First-principles data

Formula  System  Theory  Remark  Result
OH-terminated amorphous SiO2 (4.1 OH nm⁻²)  reaction O-H* + Hf(OtBu)4 → O-Hf(OtBu)3* + tBuOH (Hf(OtBu)4 = tetrakis(tert-butoxo)hafnium) at a full inhibitor layer of trimethoxy(propyl)silane (bound by Si(nPr)(OMe)3 + H* → SiC5H13O2* + CH4O; 2.8 per nm²), 1.45 nm² slab cell, gas phase at 10 Pa  transition-state theory on ωB97M-V//r2SCAN+rVV10  not checked against measurements; from a constrained structure, not a true saddle; one patch of a glass that a learned potential made; the slab has a lower form; with estimated vibrations  Arrhenius activation energy of the reaction from the adsorbed state (250 °C) 4.22 eV; log10 of the rate constant of the reaction from the adsorbed state in s⁻¹ (250 °C) -31.9; log10 of the reaction probability per collision (250 °C) -44.1
amorphous HfO2 with 6.7 OH per nm²  reaction C4H9S* + H2 → BuSH + H* at a full inhibitor layer of butanethiol (bound by BuSH + OH* → C4H9S* + H2O; 3.3 per nm²), 1.19 nm² cell, gas at 10 Pa  transition-state theory on HSE06-D3(BJ)//r2SCAN+rVV10  r2SCAN+rVV10 missed its lab check on layers' densities and losses; one patch of a glass that a learned potential made  Arrhenius activation energy of the reaction from the adsorbed state (250 °C) 1.80 eV; log10 of the rate constant of the reaction from the adsorbed state in s⁻¹ (250 °C) -6.8; log10 of the reverse rate constant in s⁻¹ (250 °C) 11.8; log10 of the rate constant of desorption of the gaseous product in s⁻¹ (250 °C) 12.1; log10 of the reaction probability per collision (250 °C) -20.3
OH-terminated amorphous Al2O3 (7.2 OH nm⁻²)  reaction C2F3O2* + H2 → CF3COOH + H* at a full inhibitor layer of CF3COOH (bound by CF3COOH + OH* → C2O2F3* + H2O; 3.6 per nm²), 1.11 nm² slab cell, gas phase at 10 Pa  transition-state theory on r2SCAN+rVV10  this method missed its lab check on layers' densities and losses; one patch of a glass that a learned potential made; the slab has a lower form  Arrhenius activation energy of the reaction from the adsorbed state (250 °C) 1.94 eV; log10 of the prefactor of the reaction from the adsorbed state in s⁻¹ (250 °C) 11.3; log10 of the rate constant of the reaction from the adsorbed state in s⁻¹ (250 °C) -7.4; log10 of the reverse rate constant in s⁻¹ (250 °C) 7.3; Arrhenius activation energy of desorption of the gaseous product (250 °C) 0.86 eV; log10 of the prefactor of desorption of the gaseous product in s⁻¹ (250 °C) 17.1
bare W(110) surface  reaction HfCp2Cl2 → C10H9Cl2Hf* + H* (by C-H scission; HfCp2Cl2 = dichlorobis(cyclopentadienyl)hafnium) at a full inhibitor layer of (dimethylamino)trimethylsilane (bound by SiMe3(NMe2) → SiC5H14N* + ½ H2; 2.0 per nm²), 1.48 nm² slab cell, gas phase at 10 Pa  transition-state theory on r2SCAN+rVV10  not checked against measurements; from a constrained structure, not a true saddle; the inhibitors move aside, over an unknown barrier; the top may be a constrained point on the way into the layer; with estimated vibrations  Arrhenius activation energy of the reaction from the adsorbed state (250 °C) 0.60 eV; log10 of the prefactor of the reaction from the adsorbed state in s⁻¹ (250 °C) 12.1; log10 of the rate constant of the reaction from the adsorbed state in s⁻¹ (250 °C) 6.2; log10 of the reverse rate constant in s⁻¹ (250 °C) -2.7; log10 of the reaction probability per collision (250 °C) -7.1
amorphous Si3N4 surface with 4.3 NH2 nm⁻² and 4.3 NH nm⁻²  reaction N-H* + Ru(EtCp)2 → N-Ru(EtCp)* + EtCpH (Ru(EtCp)2 = bis(ethylcyclopentadienyl)ruthenium) at a full inhibitor layer of hexafluoroacetylacetone (enol) (bound by Hhfac + NH2* → C5HO2F6* + NH3; 1.7 per nm²), 1.16 nm² slab cell, gas phase at 10 Pa  transition-state theory on r2SCAN+rVV10  not checked against measurements; its edge-sharing tetrahedra may be unusually reactive; one patch of a glass that a learned potential made; the slab has a lower form; with estimated vibrations  Arrhenius activation energy of the reaction from the adsorbed state (250 °C) 3.10 eV; log10 of the prefactor of the reaction from the adsorbed state in s⁻¹ (250 °C) 12.9; log10 of the rate constant of the reaction from the adsorbed state in s⁻¹ (250 °C) -17.0; log10 of the reverse rate constant in s⁻¹ (250 °C) 8.9; Arrhenius activation energy of desorption of the gaseous product (250 °C) 1.30 eV; log10 of the prefactor of desorption of the gaseous product in s⁻¹ (250 °C) 18.4
bare Ru(0001) surface  reaction Hf(NMe2)4 → C8H23HfN4* + H* (by C-H scission; Hf(NMe2)4 = tetrakis(dimethylamido)hafnium) at a full inhibitor layer of HCOOH (bound by HCOOH → CHO2* + ½ H2; 7.6 per nm²), 1.57 nm² slab cell, gas phase at 10 Pa  transition-state theory on r2SCAN+rVV10  not checked against measurements; the inhibitors move aside, over an unknown barrier; with estimated vibrations  Arrhenius activation energy of the reaction from the adsorbed state (250 °C) 0.89 eV; log10 of the prefactor of the reaction from the adsorbed state in s⁻¹ (250 °C) 8.6; log10 of the rate constant of the reaction from the adsorbed state in s⁻¹ (250 °C) 0.0; log10 of the reverse rate constant in s⁻¹ (250 °C) 5.6; log10 of the reaction probability per collision (250 °C) -10.7